Computed values

* bixbyite In2O3 (space group Ia-3), Rh on In's site, charge +1, spin 1/2, on the In site with 6 O at a mean 2.18 Å, about Ci symmetry, nucleus: In with 6 O at 2.13 to 2.27 Å, 3.34 Å from the atom with the most spin, mean of 2 alike: r2SCAN on HSE06 geometries quadrupole coupling eQVzz/h of ¹¹⁵In 150 MHz, net spin on the atom (in its Voronoi cell) -0.001 electrons